Computed values

Compound  Space group  System  Theory  WF [eV]
Y6IrS5  C2/m  (11-1) surface  DFT-r2SCAN  2.59
hexagonal Sc₂SbTe  P6₃/mmc  (101̄0) face  DFT-r2SCAN  3.89
AgPd3S4  P42/m  (121) surface  r2SCAN+rVV10  5.61
rhombohedral HfIn  R3̄m  (011̄2) face  DFT-r2SCAN  4.16
Ba2PdSn6  P-3m1  (20-21) surface  DFT-r2SCAN  3.49
hexagonal ScCuGe  P6̄2m  (202̄1) face  DFT-r2SCAN  4.05
hexagonal Rh₂In₅  P6₃/mmc  (0001) face  r2SCAN+rVV10  3.83
SrIrIn4  Pmma  (012) surface  DFT-r2SCAN  3.84
rhombohedral Hf₂Nb₂C₃  R3̄m  (101̄4) face  DFT-r2SCAN  3.32
hexagonal PtSn  -  (101̄0) face  DFT-r2SCAN  4.45
orthorhombic SrAu₃In₃  Pmmn  (1 2 0) face  DFT-r2SCAN  3.89
monoclinic EuGd₂Te₄  P2/m  (1 0 1̄) face  DFT-r2SCAN  4.50